Within HSE06 (partly with r2SCAN force constants) + T-matrix and Boltzmann transport, Ga incorporated on the Si sublattice (Ga_Si) in 3C-SiC (defect charge -1, concentration 1e20 cm⁻³, carrier-phonon scattering not included) (remark: the same calculation in r2SCAN missed its lab check on dopants that give free carriers; the defect's scattering is probably a little low; may not be converged in the phonon mesh) is found to have a κ_lat at 300 K with the defect modeled as a pure force-constant perturbation of 439 W/m-K.